gas-phase reaction Hf(CH3O)(MeCp)2(CH3) + cyclo[OSiH2OSiH2OSiH2] → Hf(OSiH2OSiH2OSiH2OCH3)(MeCp)2(CH3), second reactant: a molecular model of a siloxane ring of three Si; surface modeled: silica by ωB97X-D3(BJ) -> reaction entropy at 298 K and 1 bar -168.1 J/(mol K), zero-point contribution to the reaction enthalpy 5.0 kJ/mol
Cu6Sn5 (space group C2/c), η′-phase structure, axes b < c < a, β = 98°, in shear on (110) along [1-10], other stresses relaxed by r²SCAN (remark: this method missed its lab check; earlier instabilities weren't tested) -> ideal shear strength (first peak of the true stress) 5.52 GPa
cubic zinc-blende Zn0.67Mg0.33O with Sn substituted on 4.17% of the cation sites and 4.17% of the cation sites left vacant for charge compensation, stress-free, one quasi-random Zn28Mg16Sn2O48 cell by r2SCAN+rVV10 (remark: not checked against measurements) -> energy relative to the wurtzite phase 65.3 meV per formula unit
reaction Ir(C2H4)* → Ir* + C2H4* on Al/Ir-terminated IrAl(110) precovered with 5.9 AlCl per nm², 1.02 nm² cell by harmonic transition-state theory on RPBE//rev-vdW-DF2 (remark: an adsorbed state may be short-lived; the layer rearranges into a higher form than its reference, and a lower one may exist; only an estimate, as no saddle converged) -> log10 of the backward rate constant in s⁻¹ (300 °C, per site at unit coverages) -1.0